DFT results

## ZrTa₂MoB₄ (space group Pmm2, no. 25)
PBEsol results
formation enthalpy: -0.77 eV per atom

## LaPrPt₁₀ (space group Immm, no. 71)
PBEsol results
formation enthalpy: -0.70 eV per atom

## SrCuSn (space group P6₃/mmc, no. 194)
LDA results
formation enthalpy: -0.41 eV per atom

## Ge₃Si₆C (space group R3m, no. 160)
vdW-DF results
remark: doubtful: it includes the strain energy of another functional's geometry
formation enthalpy: 0.27 eV per atom

## CaMg₅Bi₄ (space group P-3m1, no. 164)
r2SCAN results
formation enthalpy: -0.51 eV per atom

## NbRu3B (space group Pm-3m)
SevenNet-l3i5 (machine-learned potential) results
formation enthalpy: -0.21 eV per atom

## SnGeO4 (space group Cmmm)
HSE06 results
formation enthalpy: -1.69 eV per atom

## CaPd2Ga3 (space group P6/mmm)
BEEF-vdW results
formation enthalpy: -0.61 eV per atom

## Sr₂NiAuP₂ (space group P-6m2, no. 187)
WC results
formation enthalpy: -0.89 eV per atom

## BaSrAuP (space group F-43m, no. 216)
LDA results
formation enthalpy: -0.91 eV per atom

## PbGe2Si5 (space group Pmm2)
PBEsol results
formation enthalpy: 0.17 eV per atom

## Ga₂TeSH₂ (space group P1, no. 1)
HSE06+D3(BJ) results
formation enthalpy: -0.37 eV per atom

## BaInGe (space group C2/m, no. 12)
r2SCAN+D3(BJ) results
remark: doubtful: it includes the strain energy of another functional's geometry
formation enthalpy: -0.65 eV per atom

## ordered Sr₁.₅Ca₀.₅HgGe (space group P-4m2, no. 115)
r2SCAN results
formation enthalpy: -0.65 eV per atom

## TiNH (space group F-43m)
MACE-MPA-0 (machine-learned potential) results
formation enthalpy: -1.05 eV per atom

## BeOsGe (space group I4mm, no. 107)
r2SCAN results
formation enthalpy: -0.21 eV per atom

## SrLuAgS₃ (space group Cmcm, no. 63)
HSE06 results
formation enthalpy: -1.74 eV per atom

## Zn₅SnSi (space group P4/mmm, no. 123)
SevenNet-0 (machine-learned potential) results
formation enthalpy: 0.13 eV per atom

## BaNb₂F₆ (space group P-31m, no. 162)
HSE06 results
formation enthalpy: -2.90 eV per atom

## MnNi2CuN (space group P4/mmm)
LDA results
remark: not the ground state; doubtful: it includes the strain energy of another functional's geometry
formation enthalpy: -0.13 eV per atom

## ordered CuBr₁.₅Cl₀.₅ (space group Pm, no. 6)
PBEsol+D3(BJ) results
remark: doubtful: it includes the strain energy of another functional's geometry
formation enthalpy: -0.47 eV per atom

## RuIr7 (space group Fm-3m)
BLYP results
formation enthalpy: -0.02 eV per atom

## HfTaGe (space group Ima2)
LDA results
formation enthalpy: -0.53 eV per atom

## GaAl3As3Sb (space group Cm)
rSCAN results
remark: doubtful: it includes the strain energy of another functional's geometry
formation enthalpy: -0.50 eV per atom